{"compound": "TaN", "space_group": "P-62m", "system": "(10-10) surface, 16.6 Å film", "method": "AM05", "density of electronic states g(E) within roughly 0.2 eV on either side of the Fermi level [states/eV per atom]": 0.245}
{"compound": "hcp Pt", "space_group": "P63/mmc", "method": "RPBE", "density of electronic states g(E) within roughly 0.2 eV on either side of the Fermi level [states/eV per atom]": 1.971, "mean magnitude of the group velocity on the Fermi surface [10⁵ m/s]": 3.595}